First-principles data

| compound | space group | functional | remark | energy of formation [eV per atom] |
|---|---|---|---|---|
| Cs2BaPtO4 | I-4m2 | HSE06 | - | -1.22 |
| LaAgPdIn | R3m | PET-OMat-S (machine-learned potential) | - | -0.55 |
| Zr4Ag3AuZn4 | Imm2 | PBEsol | - | -0.29 |
| Cu2ThSb2 | P-3m1 | r²SCAN+D3(BJ)-ATM+SOC | - | -0.45 |
| HgCd2STe2 | C2 | LDA | - | -0.30 |
| TiMoInC | P63mc | PET-OMat-S (machine-learned potential) | - | -0.43 |
| BiTaO4 | Cmc2_1 | r²SCAN+D3(BJ)-ATM | doubtful: it includes the strain energy of another functional's geometry | -2.43 |
| Be2CuInTe4 | I-42m | r2SCAN | - | -0.38 |
| Hg4Se3Te | Cm | PET-MAD-S 1.6 (machine-learned potential) | - | -0.24 |
| Sr2NiAgSi6 | Amm2 | MACE-MPA-0 (machine-learned potential) | - | -0.34 |
| K3Sr3P2Sb | P-62m | mBEEF | - | -0.66 |
| Li3PSe4 | Pmn21 | PET-MAD-S 1.6 (machine-learned potential) | - | -0.90 |
| ZnHgPb2O6 | R3 | SevenNet-l3i5+D3(BJ) (machine-learned potential) | - | -0.88 |
| LaYTl2S4 | P2/m | LDA | doubtful: it includes the strain energy of another functional's geometry | -1.54 |
| TiHfB2 | Amm2 | r2SCAN | - | -0.82 |
| Rb2SeI6 | Fm-3m | PET-MAD-S 1.6 (machine-learned potential) | - | -0.94 |
| AgCd2GaS4 | I-42m | r2SCAN | - | -0.74 |
| MnTiNbAu | P4mm | PET-OMat-S (machine-learned potential) | - | -0.18 |
| Ga2Te5 | C2/m | SevenNet-0+D3(BJ) (machine-learned potential) | - | -0.22 |
| FeRuGa6 | Pmn2_1 | HSE06 | - | -0.23 |
| V2Ti2CN | Pm | HSE06 | doubtful: it includes the strain energy of another functional's geometry | -0.97 |
| In4GaSb5 | I-4 | PBEsol | - | -0.08 |
| CaTl2Te4 | Cccm | PET-OMAD-S (machine-learned potential) | - | -0.46 |
| CaPdGeSi2 | I4mm | r2SCAN | - | -0.50 |
| hexagonal OsB2 | - | HSE06 | doubtful: it includes the strain energy of another functional's geometry | -0.25 |
| Ir2PtNi | Pmmm | LDA | doubtful: it includes the strain energy of another functional's geometry | 0.09 |
| BaCaSb2N2 | P-4m2 | HSE06 | doubtful: it includes the strain energy of another functional's geometry | -0.20 |
| RbNaAg4Au2S4 | C2/m | r2SCAN | - | -0.45 |
| Gd5YAg4Al2 | I4/mmm | HSE06 | - | -0.32 |
| K4Li4Te3Se | Pm | r2SCAN | - | -1.26 |
| NiMgS2 | P-4m2 | r²SCAN+rVV10 | - | -0.75 |
| In2Ga2Al3N7 | R3m | PET-OMat-S (machine-learned potential) | - | -0.67 |